Simulation summary

Ga5AlPAs5 [P3m1]
functional: HISS+SOC
theoretical band gap: 1.69 eV

ScGaAl2N4 [Cmmm], +2% biaxial strain in the (100) plane
functional: DFT (PBEsol)
volume: 9.7 Å³/atom

Au2HgSiS3Se [Cm]
functional: HSE06 hybrid DFT
volume: 25.1 Å³/atom

Cd2HgZnSe4 [R3m]
functional: PET-MAD-S 1.6 (machine-learned potential)
modulus of rigidity (Hill average): 16.92 GPa
Young's modulus E in the Hill approximation: 45.62 GPa
single-crystal elastic constant C11: 74.41 GPa
single-crystal elastic constant C12: 37.38 GPa
single-crystal elastic constant C13: 34.25 GPa
single-crystal elastic constant C33: 89.72 GPa